Calculated properties

compound & symmetry & method & remark & ΔH$_{mix}$ relative to KIrTe$_2$ (R$\bar{3}$m) and KIrSe$_2$ (R$\bar{3}$m) [meV atom⁻¹] \\
\hline
IrKTeSe & C2/m, No. 12 & DFT-LDA & doubtful: it includes the strain energy of another functional's geometry & 26.18 \\
K2Ir2TeSe3 & Cm & optB88-vdW & doubtful: it includes the strain energy of another functional's geometry & 15.67 \\